Relaxed structures from a DFT study of an ordered monolayer of the carboxylic acid C7H5F9O2 (R-COOH → RCOO* + H*, R = 1H,1H,2H,2H-perfluorohexyl, H* on a surface anion) on bare α-Al2O3(0001)

They can include metastable forms, forms that only their symmetry keeps from distorting, and reference structures, such as a clean host or a free molecule. Many lattices were held, and may come from another functional. Learned potentials proposed many of the starting structures, and made any amorphous part.

A slab (40 Al, 14 C, 18 F, 10 H and 64 O atoms), relaxed in rev-vdW-DF2 with the first 25 atoms held:
146
Lattice="-9.881 7.7793 0 -2.6948 -7.7793 0 0 0 36" pbc="T T F"
Al -2.694 -7.779 1
Al -3.592 -3.111 1
Al -8.084 -1.556 1
Al -4.49 1.556 1
Al -8.982 3.112 1
O -5.887 -5.154 1.137
O -3.316 -4.77 1.137
O -7.807 -3.214 1.137
O -5.167 -2.522 1.137
O -2.294 -2.043 1.137
O -9.658 -0.966 1.137
O -6.786 -0.487 1.137
O -4.214 -0.102 1.137
O -1.574 0.59 1.137
O -11.277 1.069 1.137
O -8.705 1.453 1.137
O -6.065 2.146 1.137
O -10.557 3.702 1.137
O -7.684 4.181 1.137
O -9.604 6.121 1.137
Al -1.796 -5.186 2.002
Al -6.287 -3.63 2.002
Al -2.694 -0.518 2.002
Al -7.185 1.038 2.002
Al -8.084 5.705 2.002
Al -4.485 -5.708 2.311
Al -0.903 -2.584 2.299
Al -5.381 -1.045 2.304
Al -9.894 0.521 2.296
Al -6.281 3.631 2.302
O -2.895 -6.162 3.29
O -4.906 -4.106 3.301
O -2.077 -3.741 3.285
O -6.585 -2.161 3.322
O -3.821 -1.487 3.282
O -1.289 -0.987 3.286
O -11.042 -0.619 3.297
O -8.294 0.053 3.313
O -5.791 0.562 3.322
O -2.976 0.934 3.304
O -10.24 2.101 3.303
O -7.49 2.48 3.301
O -4.727 3.154 3.346
O -9.194 4.752 3.275
O -6.687 5.213 3.301
Al -3.587 -3.099 4.186
Al -8.112 -1.586 4.198
Al -12.569 -0.003 4.207
Al -8.997 3.175 4.159
Al -4.454 1.522 4.251
Al -7.201 1.031 4.497
Al -1.822 -5.182 4.646
Al -6.263 -3.661 4.66
Al -2.668 -0.509 4.662
Al -8.08 5.715 4.658
O -2.475 -2.15 5.443
O -10.331 3.562 5.446
O -3.362 -4.573 5.471
O -7.8 -2.993 5.505
O -5.003 -2.62 5.523
O -9.441 -1.066 5.526
O -4.208 0.105 5.527
O -1.363 0.509 5.515
O -11.441 0.969 5.496
O -7.855 4.038 5.485
O -9.586 6.343 5.469
O -6.036 1.983 5.621
O -3.395 2.481 5.567
O -6.983 -0.482 5.675
O -8.588 1.562 5.691
Al -9.971 0.525 6.521
Al -6.271 3.675 6.508
Al -10.763 5.224 6.471
Al -4.433 -5.751 6.606
Al -5.32 -1.079 6.621
Al -3.588 -3.145 6.755
Al -8.1 -1.64 6.833
Al -12.543 0.032 6.845
Al -9.063 3.144 6.789
Al -4.364 1.464 6.942
Al -7.09 1.024 7.012
O -2.033 -3.552 7.477
O -1.072 -1.102 7.606
O -4.892 3.055 7.647
O -9.363 4.656 7.621
O -2.991 -6.2 7.734
O -4.719 -4.242 7.718
O -6.579 -2.028 7.724
O -3.949 -1.637 7.697
O -10.997 -0.451 7.682
O -8.423 -0.007 7.746
O -5.612 0.422 7.695
O -10.122 2.013 7.722
O -7.477 2.65 7.708
O -6.57 5.103 7.688
O -2.882 0.979 7.827
Al -6.299 -3.681 8.088
Al -1.762 -5.058 8.26
Al -2.593 -0.73 8.296
Al -8.136 5.694 8.26
H -8.729 0.087 8.667
H -7.526 2.938 8.689
O -2.217 -1.916 9.832
O -1.979 -4.19 9.941
H -4.364 -5.166 10.054
F -6.662 -4.025 10.101
C -2.622 -3.083 10.133
O -8.07 3.349 10.115
O -8.248 5.603 10.07
H -4.633 -2.517 10.228
F -5.796 1.717 10.258
C -8.44 4.433 10.615
C -3.96 -3.16 10.822
F -3.363 0.904 10.861
C -4.499 -4.579 10.979
C -5.96 -4.532 11.286
H -10.054 2.535 11.398
C -5.456 1.775 11.567
C -3.904 1.872 11.661
H -3.991 -5.116 11.794
H -3.856 -2.662 11.8
H -10.052 5.123 11.804
F -5.448 -0.604 11.892
F -7.385 0.43 11.918
C -9.199 4.439 11.929
F -6.003 2.89 12.148
F -6.281 -3.635 12.256
C -6.082 0.529 12.274
F -11.849 1.173 12.307
C -9.647 3.024 12.295
H -8.799 2.414 12.637
H -8.554 4.883 12.706
F -3.518 1.618 12.952
F -1.885 -3.952 13.063
C -10.711 2.974 13.363
F -1.189 -0.317 13.473
C -11.303 1.536 13.518
F -6.012 0.638 13.617
F -10.265 0.682 13.79
F -3.528 -5.555 14.425
C -2.516 -6.461 14.607
C -0.488 -0.1 14.611
F -10.225 3.375 14.592
F -9.441 6.705 14.741
F -1.34 -0.171 15.657
F -11.848 1.513 15.838

A slab (40 Al, 14 C, 18 F, 10 H and 64 O atoms), relaxed in rev-vdW-DF2 with the first 25 atoms held:
146
Lattice="-9.881 7.7793 0 -2.6948 -7.7793 0 0 0 36" pbc="T T F"
Al -2.694 -7.779 1
Al -3.592 -3.111 1
Al -8.084 -1.556 1
Al -4.49 1.556 1
Al -8.982 3.112 1
O -5.887 -5.154 1.137
O -3.316 -4.77 1.137
O -7.807 -3.214 1.137
O -5.167 -2.522 1.137
O -2.294 -2.043 1.137
O -9.658 -0.966 1.137
O -6.786 -0.487 1.137
O -4.214 -0.102 1.137
O -1.574 0.59 1.137
O -11.277 1.069 1.137
O -8.705 1.453 1.137
O -6.065 2.146 1.137
O -10.557 3.702 1.137
O -7.684 4.181 1.137
O -9.604 6.121 1.137
Al -1.796 -5.186 2.002
Al -6.287 -3.63 2.002
Al -2.694 -0.518 2.002
Al -7.185 1.038 2.002
Al -8.084 5.705 2.002
Al -4.491 -5.703 2.298
Al -5.391 -1.04 2.306
Al -9.88 0.519 2.295
Al -6.287 3.632 2.307
Al -10.777 5.187 2.299
O -2.909 -6.151 3.279
O -4.892 -4.109 3.313
O -2.078 -3.727 3.283
O -6.582 -2.186 3.319
O -3.819 -1.48 3.306
O -1.3 -0.994 3.286
O -11.049 -0.616 3.288
O -8.308 0.059 3.309
O -5.787 0.539 3.302
O -2.988 0.934 3.298
O -10.267 2.118 3.287
O -7.464 2.483 3.3
O -4.709 3.176 3.324
O -9.19 4.731 3.294
O -6.683 5.228 3.309
Al -3.589 -3.093 4.193
Al -8.094 -1.557 4.223
Al -12.569 0.004 4.153
Al -4.49 1.532 4.194
Al -8.974 3.111 4.189
Al -2.701 -0.524 4.649
Al -7.205 0.996 4.623
Al -11.648 2.61 4.597
Al -8.089 5.718 4.643
Al -6.291 -3.616 4.655
O -9.619 6.354 5.445
O -3.283 -4.521 5.462
O -7.863 -3.006 5.55
O -4.996 -2.62 5.534
O -2.496 -2.157 5.493
O -6.981 -0.607 5.525
O -1.41 0.535 5.454
O -11.462 0.995 5.473
O -8.693 1.677 5.518
O -5.872 1.98 5.469
O -3.375 2.487 5.531
O -10.364 3.612 5.483
O -7.84 4.081 5.512
O -9.49 -1.094 5.571
O -4.178 0.112 5.595
Al -4.418 -5.627 6.317
Al -6.27 3.509 6.322
Al -0.913 -2.587 6.451
Al -9.898 0.549 6.523
Al -5.412 -1.042 6.581
Al -2.728 -7.747 6.712
Al -3.626 -3.099 6.827
Al -4.48 1.554 6.84
Al -8.981 3.157 6.803
Al -8.134 -1.535 6.864
O -1.154 -1.093 7.513
O -3.174 -6.226 7.613
O -4.794 -4.286 7.624
O -11.104 -0.322 7.629
O -4.902 3.158 7.618
O -9.404 4.673 7.634
O -2.105 -3.543 7.718
O -6.618 -1.983 7.698
O -8.504 0.019 7.687
O -5.639 0.484 7.697
O -10.114 2.054 7.678
O -7.417 2.757 7.685
O -3.994 -1.59 7.755
Al -1.832 -5.217 8.02
O -3.046 1.022 8.058
Al -7.21 1.068 8.052
Al -6.289 -3.596 8.248
O -9.428 -2.438 8.164
Al -2.609 -0.73 8.339
Al -8.474 5.921 8.356
H -2.483 1.712 8.484
H -6.601 4.41 8.458
H -5.375 2.469 9.717
O -9.551 6.285 9.85
O -6.189 -3.659 10.036
O -1.921 -1.169 10.013
F -7.125 0.746 10.067
F -11.725 2.129 10.081
C -0.838 -1.826 10.237
H -6.269 3.822 10.422
H -3.01 -3.429 10.491
C -5.54 3.026 10.65
H -10.141 3.986 10.551
F -8.233 -1.538 10.945
F -9.821 0.002 10.919
F -4.395 -5.805 11.03
C -6.932 -4.065 11.044
F -8.342 2.352 11.033
C -10.793 4.707 11.071
C -2.31 -3.655 11.313
C -7.354 1.46 11.321
C -2.159 -5.144 11.418
F -2.952 -7.339 11.748
C -8.916 -0.646 11.71
C -6.079 2.119 11.747
C -3.346 -6.035 11.871
H -5.352 1.334 11.995
H -10.28 4.919 12.025
O -6.633 -3.901 12.225
H -2.767 -3.268 12.235
F -10.962 2.279 12.171
F -7.643 5.281 12.181
C -7.899 0.379 12.304
H -6.278 2.68 12.676
C -9.713 -1.451 12.791
F -6.843 -0.328 12.8
F -3.215 0.819 12.936
F -8.493 1.056 13.34
C -3.802 -5.848 13.355
F -10.658 -0.682 13.372
F -4.276 -4.59 13.532
F -8.894 -1.94 13.74
C -2.198 0.905 13.821
F -1.655 -0.33 13.964
F -2.722 -6.026 14.179
F -2.687 1.298 15.014
